First-principles data

crystal & symmetry & system & functional & E_vac − E_CBM [eV] \\
\hline
YPtSb & F-43m & (110) surface, 4.6 Å film & r²SCAN+rVV10 & 3.32 \\
Br2 Ge1 La2 & No. 166 & 2D sheet, thickness of 3 layers & rev-vdW-DF2 & 4.47 \\